First-principles data

binary-encounter-Bethe (BEB) theory on Hartree-Fock orbitals with an ωB97M-V threshold run on gaseous LaCl2(OSiMe3), name: dichloro(trimethylsiloxo)lanthanum (remark: not checked against measurements) finished: total cross section for ionization by electron impact at 12 eV = 0.563 Å², total cross section for ionization by electron impact at 15 eV = 3.27 Å², total cross section for ionization by electron impact at 20 eV = 9.09 Å², total cross section for ionization by electron impact at 30 eV = 16.7 Å², total cross section for ionization by electron impact at 50 eV = 23.0 Å², total cross section for ionization by electron impact at 70 eV = 24.3 Å²
binary-encounter-Bethe (BEB) theory on G0W0 levels//ωB97X-D3(BJ) run on gaseous Ge(NCO)4, name: tetrakis(isocyanato)germane (remark: not checked against measurements) finished: total cross section for ionization by electron impact at 12 eV = 0.0266 Å², total cross section for ionization by electron impact at 15 eV = 1.28 Å², total cross section for ionization by electron impact at 20 eV = 4.52 Å², total cross section for ionization by electron impact at 30 eV = 10.8 Å², total cross section for ionization by electron impact at 50 eV = 17.2 Å², total cross section for ionization by electron impact at 70 eV = 19.4 Å²
binary-encounter-Bethe (BEB) theory on G0W0 levels//ωB97X-D3(BJ) run on gaseous SiEt(OMe)3, name: ethyltrimethoxysilane (remark: not checked against measurements) finished: total cross section for ionization by electron impact at 12 eV = 0.381 Å², total cross section for ionization by electron impact at 15 eV = 2.26 Å², total cross section for ionization by electron impact at 20 eV = 7.12 Å², total cross section for ionization by electron impact at 30 eV = 14.7 Å², total cross section for ionization by electron impact at 50 eV = 21.3 Å², total cross section for ionization by electron impact at 70 eV = 23.0 Å²
binary-encounter-Bethe (BEB) theory on Hartree-Fock orbitals with an ωB97M-V threshold run on gaseous RhFCl, name: chlorofluororhodium (remark: not checked against measurements) finished: total cross section for ionization by electron impact at 12 eV = 0.0744 Å², total cross section for ionization by electron impact at 15 eV = 0.884 Å²
binary-encounter-Bethe (BEB) theory on G0W0 levels//ωB97X-D3(BJ) run on gaseous Ge(OMe)4, name: tetramethoxygermane (remark: not checked against measurements) finished: total cross section for ionization by electron impact at 12 eV = 0.385 Å², total cross section for ionization by electron impact at 15 eV = 2.05 Å², total cross section for ionization by electron impact at 20 eV = 6.50 Å², total cross section for ionization by electron impact at 30 eV = 13.5 Å², total cross section for ionization by electron impact at 50 eV = 20.0 Å², total cross section for ionization by electron impact at 70 eV = 21.7 Å²
binary-encounter-Bethe (BEB) theory on G0W0 levels//ωB97X-D3(BJ) run on gaseous Ga(NCO), name: (isocyanato)gallium (remark: not checked against measurements) finished: total cross section for ionization by electron impact at 12 eV = 0.413 Å², total cross section for ionization by electron impact at 15 eV = 1.27 Å², total cross section for ionization by electron impact at 20 eV = 2.89 Å², total cross section for ionization by electron impact at 30 eV = 5.20 Å², total cross section for ionization by electron impact at 50 eV = 7.34 Å², total cross section for ionization by electron impact at 70 eV = 7.97 Å²
binary-encounter-Bethe (BEB) theory on G0W0 levels//ωB97X-D3(BJ) run on gaseous SiS2, name: silicon disulfide (remark: not checked against measurements) finished: total cross section for ionization by electron impact at 12 eV = 0.581 Å², total cross section for ionization by electron impact at 15 eV = 2.48 Å², total cross section for ionization by electron impact at 20 eV = 5.30 Å², total cross section for ionization by electron impact at 30 eV = 8.64 Å², total cross section for ionization by electron impact at 50 eV = 10.7 Å², total cross section for ionization by electron impact at 70 eV = 10.6 Å²
binary-encounter-Bethe (BEB) theory on G0W0 levels//ωB97X-D3(BJ) run on gaseous TaCl5(CO), name: carbonylpentachlorotantalum (remark: not checked against measurements) finished: total cross section for ionization by electron impact at 12 eV = 0.244 Å², total cross section for ionization by electron impact at 15 eV = 3.12 Å², total cross section for ionization by electron impact at 20 eV = 8.92 Å², total cross section for ionization by electron impact at 30 eV = 16.8 Å², total cross section for ionization by electron impact at 50 eV = 22.9 Å², total cross section for ionization by electron impact at 70 eV = 24.0 Å²
binary-encounter-Bethe (BEB) theory on G0W0 levels//ωB97X-D3(BJ) run on gaseous HfCl4(NH3), name: amminetetrachlorohafnium (remark: not checked against measurements) finished: total cross section for ionization by electron impact at 12 eV = 0.214 Å², total cross section for ionization by electron impact at 15 eV = 3.12 Å², total cross section for ionization by electron impact at 20 eV = 8.26 Å², total cross section for ionization by electron impact at 30 eV = 15.0 Å², total cross section for ionization by electron impact at 50 eV = 20.1 Å², total cross section for ionization by electron impact at 70 eV = 20.9 Å²
binary-encounter-Bethe (BEB) theory on G0W0 levels//ωB97X-D3(BJ) run on gaseous AlOBr, name: bromooxoaluminium (remark: not checked against measurements) finished: total cross section for ionization by electron impact at 12 eV = 0.380 Å², total cross section for ionization by electron impact at 15 eV = 1.61 Å², total cross section for ionization by electron impact at 20 eV = 3.81 Å², total cross section for ionization by electron impact at 30 eV = 6.46 Å², total cross section for ionization by electron impact at 50 eV = 8.44 Å², total cross section for ionization by electron impact at 70 eV = 8.73 Å²
binary-encounter-Bethe (BEB) theory on G0W0 levels//ωB97X-D3(BJ) run on gaseous MgBr(OH), name: bromo(hydroxo)magnesium (remark: not checked against measurements) finished: total cross section for ionization by electron impact at 12 eV = 0.467 Å², total cross section for ionization by electron impact at 15 eV = 2.11 Å², total cross section for ionization by electron impact at 20 eV = 4.36 Å², total cross section for ionization by electron impact at 30 eV = 7.04 Å², total cross section for ionization by electron impact at 50 eV = 8.88 Å², total cross section for ionization by electron impact at 70 eV = 9.06 Å²
binary-encounter-Bethe (BEB) theory on G0W0 levels//ωB97X-D3(BJ) run on gaseous YCl2(NCO), name: dichloro(isocyanato)yttrium (remark: not checked against measurements) finished: total cross section for ionization by electron impact at 12 eV = 0.147 Å², total cross section for ionization by electron impact at 15 eV = 2.24 Å², total cross section for ionization by electron impact at 20 eV = 5.87 Å², total cross section for ionization by electron impact at 30 eV = 10.7 Å², total cross section for ionization by electron impact at 50 eV = 14.7 Å², total cross section for ionization by electron impact at 70 eV = 15.6 Å²